Calculated properties

At the RPBE level, P solute in the Σ19 (331)/[1-10] symmetrical tilt grain boundary of fcc Cu (1 solute atom per 1.11 nm²) (remark: only its sign in r2SCAN was checked against measurements) shows a ΔW_sep per solute atom (Rice-Wang), solute at the most stable site of either fracture surface, negative for embrittlement of -0.72 eV.

At the DFT-PBEsol level, interfacial Au at coincident Mo(110)/TiN(001) (0.84 nm² of interface per solute atom, surface cell ratio 12:10, relative rotation 26.2°, residual TiN strain -1.9% / -4.1%) (remark: the same calculation in r2SCAN missed its lab check; an idealized interface, with no sites tried inside the TiN; the fracture surfaces are metastable) shows a Rice-Wang change in work of separation per solute atom, solute on the Mo fracture surface (negative if embrittling) of -1.20 eV.

According to RPBE, Ge at the coincidence interface of Rh(111) with N-terminated TiN(111) (one solute atom per 1.00 nm², matched at 16:13 surface cells, rotated by 13.9°, TiN strained by -0.4% and -0.4%) (remark: the same calculation in r2SCAN missed its lab check; an idealized interface, with no sites tried inside the TiN) has a Rice-Wang change in work of separation per solute atom, solute on the Rh fracture surface (negative if embrittling) of -0.74 eV.

According to DFT-PBEsol, Pd solute atom at the [001] symmetric tilt Σ5 (310) grain boundary in face-centred cubic Ir (1 solute atom per 0.94 nm²) (remark: only its sign in r2SCAN was checked against measurements) has an effect of solute on work of separation, per solute atom, Rice-Wang (positive = cohesion-enhancing, negative = embrittling), without solute rearrangement to other surface sites of -0.24 eV.

At the DFT-PBEsol level, Be segregated at the Σ5 (310)[001] symmetric tilt grain boundary in bcc Mo (1 solute atom per 0.78 nm²) (remark: only its sign in r2SCAN was checked against measurements) shows an effect of solute on work of separation, per solute atom, Rice-Wang (positive = cohesion-enhancing, negative = embrittling), without solute rearrangement to other surface sites of 0.03 eV.

According to DFT-PBEsol, cobalt segregated at the Ir(111)∥N-terminated wz-AlN(000-1) coincidence interface (0.77 nm² of interface per solute atom, surface cell ratio 4:3, relative rotation 30°, residual AlN strain 1% / 1%) (remark: the same calculation in r2SCAN missed its lab check; an idealized interface, with no sites tried inside the AlN; the fracture surfaces are metastable; includes a transfer of charge that parted faces wouldn't have) has a Rice-Wang change in cleavage work per impurity atom (negative when embrittling), impurity left on the AlN side of the cleaved interface of -0.38 eV.

At the DFT (r2SCAN) level, Mo at the coincidence interface of Ir(111) with bcc Ta(110) (one solute atom per 0.77 nm², matched at 6:5 surface cells, rotated by 19.5°, Ta strained by 0.8% and -1.3%) (remark: this method missed its lab check; an idealized interface, with no sites tried inside the Ta; the conductor would break within itself first) shows a Rice-Wang change in work of separation per solute atom, solute on the Ir fracture surface (negative if embrittling) of -0.50 eV and a work of separation with solute minus that without, per area (solute on the Ir side of the fracture) of -0.10 J m-2.

At the DFT (r2SCAN) level, N solute at the Σ19 (116)/[1-10] symmetrical tilt grain boundary of bcc W (1 solute atom per 0.62 nm²) (remark: only its sign was checked against measurements; the host has moments that may be an artifact) shows a ΔW_sep per solute atom (Rice-Wang), solute at the most stable site of either fracture surface, negative for embrittlement of -1.10 eV and a solute-induced change in work of separation, with the solute at its most stable site on either fracture surface of -0.28 J m-2.

According to DFT (r2SCAN), Sb substituting for Si at the tetragonal MoSi₂(110)/Ta-terminated WC-type TaN(0001) coincidence interface (0.71 nm² of interface per solute atom, surface cell ratio 4:9, relative rotation 0.1°, residual TaN strain 2.8% / 2.5%) (remark: this method missed its lab check; an idealized interface, with no sites tried inside the TaN; the host has moments that may be an artifact; the conductor would break within itself first) has a Rice-Wang change in cleavage work per impurity atom (negative when embrittling), impurity left on the TaN side of the cleaved interface of -3.37 eV and a change in work of separation per unit area, solute on the TaN fracture surface of -0.76 J m-2.

According to DFT-PBEsol, carbon segregated at the Ru(0001)∥N-terminated wz-AlN(000-1) coincidence interface (0.76 nm² of interface per solute atom, surface cell ratio 4:3, relative rotation 30°, residual AlN strain 0.5% / 0.5%) (remark: the same calculation in r2SCAN missed its lab check; an idealized interface, with no sites tried inside the AlN; includes a transfer of charge that parted faces wouldn't have) has a Rice-Wang change in cleavage work per impurity atom (negative when embrittling), impurity left on the AlN side of the cleaved interface of -3.04 eV.

According to DFT (r2SCAN), manganese substituted for ruthenium at the coincidence interface of RuAl(110) and oxygen-terminated alpha-quartz SiO₂(0001) (1.26 nm² of interface per solute atom, surface cell ratio 10:6, relative rotation 0°, residual SiO₂ strain 1.1% / -1%) (remark: this method missed its lab check; an idealized interface, with no sites tried inside the SiO2; the partner has distorted; the host has moments that may be an artifact; the interface was relaxed in a higher electronic state; the conductor would break within itself first; the fracture surfaces are metastable; the bare oxygen-rich face may have a lower form) has a Rice-Wang change in cleavage work per impurity atom (negative when embrittling), impurity left on the RuAl side of the cleaved interface of 0.63 eV and a change in work of separation per unit area, solute on the RuAl fracture surface of 0.08 J m-2.